DFT results

N on O's site in amorphous InGaZnO4 (cooled at 270 K/ps), at an O site originally bonded to Ga at 1.88 Å, In at 2.08 Å, Zn at 2.28 Å, In at 2.36 Å | HISS (remark: a learned potential made the glass; not checked against measurements, and a related check on crystals missed; one site in one model; includes a lasting rearrangement of the glass) | (+/-) defect level below the bottom of the conduction band: 1.65 eV | (+/-) defect level above the top of the valence band: 1.86 eV
bare W(110), (tert-butylimido)tris(dimethylamido)tantalum adsorbed on a full inhibitor layer of butanethiol (bound by BuSH → C4H9* + S* + ½ H2; 2.7 per nm²), 1.48 nm² cell | transition-state theory on optB88-vdW//r2SCAN+rVV10 (remark: not checked against measurements; with estimated vibrations) | activation energy of non-dissociative desorption at 250 °C (Arrhenius): 1.05 eV | log10 of the rate coefficient for molecular desorption in s⁻¹ at 150 °C: 7.2 | log10 of the rate coefficient for molecular desorption in s⁻¹ at 250 °C: 9.7 | log10 of the rate coefficient for molecular desorption in s⁻¹ at 350 °C: 11.3
α-cristobalite SiO2(101) with 4.9 Q3 silanols (single Si-OH) per nm², reaction O-Zr(NMe2)3* + H → O-Zr(NMe2)2* + HNMe2 (ligand's removal by a hydrogen atom; following O-H* + Zr(NMe2)4 → O-Zr(NMe2)3* + HNMe2; the grafted Zr is bonded to one O and one OH of the surface), surface supercell of 1.63 nm² | transition-state theory on rev-vdW-DF2//r2SCAN+rVV10 (remark: not checked against measurements; a lower path may exist; an electron probably moves on adsorption; the surface has already gained unpaired spins) | log10 k_ads→TS (k in s⁻¹) at 100 °C: 9.7 | log10 k_ads→TS (k in s⁻¹) at 200 °C: 10.4 | log10 k_ads→TS (k in s⁻¹) at 300 °C: 10.8 | log10 k_ads→TS (k in s⁻¹) at 400 °C: 11.1
bare Mo(110), reaction MoCl5 → MoCl4* + Cl* at a full inhibitor layer of pinacolborane (bound by HBpin → BC6H12O2* + ½ H2; 2.6 per nm²), 1.54 nm² cell, gas at 10 Pa | transition-state theory on r2SCAN+rVV10 (remark: not checked against measurements; a product has no bond to the surface, and might desorb; an unconfirmed saddle; each molecule is taken to wait as the bound ion; the adsorbed precursor is ionized, so this holds only at about one per cell; the product can fall back, so it assumes a further step that takes 1 s; with estimated vibrations) | log10 of the net rate per site in s⁻¹ at 250 °C, ignoring competing reactions: -3.0 | log10 of the net rate per site in s⁻¹ at 400 °C, ignoring competing reactions: -0.7 | log10 of the net rate per site in s⁻¹ at 550 °C, ignoring competing reactions: -1.0
gaseous YH(vinyl), name: hydrido(vinyl)yttrium | ωB97M-V//ωB97X-D3(BJ) (remark: not checked against measurements) | adiabatic electron affinity (EA_a): 0.72 eV
reaction Ru(cyclo[CCHCHCHCH])(Cp)* → Ru(Cp)* + cyclo[CCHCHCHCH]* on Ru(10-11) | rev-vdW-DF2 | length of the breaking Ru-C bond in the transition state: 2.63 Å | magnitude of the TS imaginary frequency with the slab atoms held fixed: 150 cm⁻¹ | Q_ads^TS (Bader, net): -0.47 e | ΔZPE‡ (forward): -0.08 eV
monoclinic HfO2 (P21/c), F on O's site next to a vacancy of O, on the O site with 3 Hf neighbours at a mean 2.08 Å and the O site with 3 Hf neighbours at a mean 2.08 Å, net spin 0 μB at charge +3 and 1 μB at charge +2 | DD-r2SCAN (remark: the pair isn't bound at some charges; from an extrapolated curve; such barriers missed their lab check, and real ones can be far lower) | classical electron trapping barrier from configuration-coordinate potential energy curves, defect charge +3 before capture: 0.41 eV
diamond cubic Si, scandium in an interstitial position, charge 0, spin 3/2, about Td symmetry, nucleus: Si with 4 Si at 2.35 to 2.36 Å, 5.96 Å from the atom with the most spin, mean of 12 alike | DD-PBE0 on HSE06 geometries (remark: the ground state is unsure; sensitive to the k-mesh) | atomic spin population (Voronoi partitioning): 0.009 electrons
amorphous indium gallium zinc oxide with an atomic ratio of In:Ga:Zn = 1:2:1, In atom (bonded to 6 O; 3.68 Å from the defect) at an O vacancy (charge 0; the missing O was bonded to 3 Ga; nearest metals Ga at 1.6 Å, Ga at 1.8 Å, Ga at 2.4 Å, Zn at 2.7 Å and Ga at 3.5 Å) | HSE06 on r2SCAN geometries (remark: such values missed their lab check, which had only other elements; a learned potential made the glass) | nuclear quadrupole interaction constant C_Q(¹¹⁵In): 205 MHz
gas-phase ligand exchange between CrO2Cl2 and BH3 to form CrH(O)2Cl and BH2Cl | transition-state theory with Eckart tunneling on PBE0-D3(BJ)//ωB97X-D3(BJ) (remark: not checked against measurements; overstated, as the saddle lies below the reactants) | common logarithm of the high-pressure limiting rate coefficient in cm³ molecule⁻¹ s⁻¹ at 100 °C: -10.7 | common logarithm of the high-pressure limiting rate coefficient in cm³ molecule⁻¹ s⁻¹ at 200 °C: -11.2 | common logarithm of the high-pressure limiting rate coefficient in cm³ molecule⁻¹ s⁻¹ at 300 °C: -11.5 | common logarithm of the high-pressure limiting rate coefficient in cm³ molecule⁻¹ s⁻¹ at 400 °C: -11.6
β-Si3N4, oxygen in an interstitial position, charge state 0, orientational average | r2SCAN + T-matrix and Boltzmann transport (remark: this method missed its lab check; this method makes the pure crystal's conductivity far too high; a defect's relative effect may be much too large) | defect concentration at which κ_latt(300 K) is 10% below its defect-free value: 1.5e+19 cm⁻³ | defect concentration at which κ_latt(300 K) is 50% below its defect-free value: 2.8e+20 cm⁻³
NiAl (Pm-3m, no. 221), 0.2 at.% Ni-rich | RPBE + transition-state theory with r2SCAN vibrations (remark: the same calculation in r2SCAN missed its lab check on diffusion in compounds; a lower path may exist) | Arrhenius activation energy of the mass-transport diffusion coefficient of complete formula units (not a tracer coefficient) at 300 °C: 2.63 eV | common logarithm of the net-transport formula-unit diffusivity (not a tracer diffusivity) in cm²/s at 100 °C: -38.3 | common logarithm of the net-transport formula-unit diffusivity (not a tracer diffusivity) in cm²/s at 300 °C: -26.3 | common logarithm of the net-transport formula-unit diffusivity (not a tracer diffusivity) in cm²/s at 400 °C: -22.8
β-Ga2O3 (C2/m), C on O's site, in its lowest form at each charge | DFT-r2SCAN (remark: not checked against measurements) | relaxation volume for q = -1, E_F at the VBM: 6.1 Å³ | Ω_rel for q = -1 with E_F at the conduction-band minimum: -1.1 Å³
substitutional F at the O site in a-InGaZnO with In:Ga:Zn = 2:1:1, n-type limit (E_F at the CBM), chemical potentials set by ½F2 and ½O2, original first shell of the O site: Ga at 1.87 Å, In at 2.10 and 2.25 Å | DFT-HSE06 (remark: a learned potential made the glass; not checked against measurements; one site in one model) | ΔE_f (charge +1): -1.17 eV | ΔE_f (charge -1): 0.77 eV
Ir (Fm-3m, no. 225), pure shear stress on the (111) plane in the [1-10] direction | DFT-r2SCAN (remark: past the first instability in r2SCAN) | separation of the neighboring iridium atoms pulled apart most when sheared to 12.2% strain: 2.889 Å | separation of the neighboring iridium atoms pulled apart most when sheared to 14% strain: 2.922 Å | separation of the neighboring iridium atoms pulled apart most when sheared to 15.8% strain: 2.958 Å | separation of the neighboring iridium atoms pulled apart most when sheared to 17.5% strain: 2.996 Å
anatase TiO2 with 2 Ti replaced by Te in a supercell of 8 formula units, one SQS realization, zero-stress geometry, s.g. P-1, axes in the parent anatase setting with a ≤ b | DFT (LDA) (remark: not checked against measurements) | lattice constant a: 3.738 Å | cell length b: 3.812 Å | c-axis length: 10.670 Å | V per formula unit: 37.59 Å³ | max(abs(α − 90°), abs(β − 90°), abs(γ − 90°)): 6.4 degrees
a Si vacancy near the interface of SiO2 on the polar faces of 4H-SiC, 3.8 Å into the 4H-SiC from interface 2, the C face, (000-1), of 4H-SiC against SiO2, at a site bonded to 4 C | TASK (remark: one site in one model; the same calculation in HSE06 missed its lab check) | position of the -1/-2 charge transition level relative to the valence-band maximum of 4H-SiC: 2.01 eV | position of the -2/-3 charge transition level relative to the valence-band maximum of 4H-SiC: 2.58 eV